Simulation summary

At the MS1 level, P₂SiSn (I4̄2d) shows a heat of formation of 0.1 eV per atom.